DFT results

| compound | space group | case | theory | remark | result |
|---|---|---|---|---|---|
| HgIn2O4 (mercury indium oxide) | Fd-3m | - | hybrid DFT (HSE06) | or more | least vertical distance from the electrons' band to the next, near its edge, in HSE06 3 eV |
| K2Zn3O4 (potassium zinc oxide) | C2/c | - | hybrid DFT (HSE06) | or more | least vertical distance from the electrons' band to the next, near its edge, in HSE06 3 eV |
| Sb2Se2S | R-3m | carriers: electrons | hybrid DFT (HSE06) | - | least vertical distance from the electrons' band to the next, near its edge, in HSE06 0.91 eV; least vertical distance from the electrons' band to the next, near its edge, in HSE06, up to 5 eV 0.91 eV |
| CsSbF6 | R-3 | - | hybrid DFT (HSE06) | or more | least vertical distance from the electrons' band to the next, near its edge, in HSE06 3 eV |